Computed values

Y5In (P4/mmm); r2SCAN meta-GGA; perceptual lightness L* 74; CIELAB a* 4; CIE 1976 b* coordinate -3; chroma (C*ab) 5
NiRuZnGe (Pmmm, #47); r2SCAN meta-GGA; perceptual lightness L* 78; CIELAB a* 0.00; CIE 1976 b* coordinate 5; chroma (C*ab) 5
CaMg11Ag (C2/m, #12); r2SCAN meta-GGA; perceptual lightness L* 93; CIELAB a* 0.00; CIE 1976 b* coordinate 0.00; chroma (C*ab) 0.00
La2Mg3Ag2 (C2/m, #12); r2SCAN meta-GGA; perceptual lightness L* 84; CIELAB a* 0.00; CIE 1976 b* coordinate 4; chroma (C*ab) 4